{"compound": "orthorhombic CsInBr4", "space_group": "Pnma", "method": "r2SCAN+rVV10", "formation energy per atom [eV atom⁻¹]": -1.4}
{"compound": "PdVTe5", "space_group": "Cmcm", "method": "r2SCAN+rVV10", "formation energy per atom [eV atom⁻¹]": -0.3}